| compound | case | functional | remark | molecular dipole moment [D] |
|---|---|---|---|---|
| gaseous Co(CH3N(CH3)NH)Cl | - | ωB97X-D3(BJ) | - | 5.69 |
| gaseous CH3Si(CH3)2PH2 | - | ωB97X-D3(BJ) | - | 1.64 |
| gaseous Sc(NH2)Cl2 | - | ωB97X-D3(BJ) | - | 2.86 |
| gaseous Ti(GeH3)(NMe2)3 | name: tris(dimethylamido)(germyl)titanium | ωB97M-V without VV10//ωB97X-D3(BJ) | - | 4.02 |
| gaseous SiH2IOOH | - | ωB97X-D3(BJ) | - | 0.47 |
| gaseous Sc(Me-amd)2(CH3O) | Me-amd: N,N'-dimethylacetamidinate | ωB97X-D3(BJ) | - | 2.51 |
| gaseous Sc(N(CH3)2)2(CH3) | - | ωB97X-D3(BJ) | - | 1.21 |
| gaseous RhH(PH2)Cl(PF3) | - | ωB97X-D3(BJ) | a species has a lower, rearranged form | 3.45 |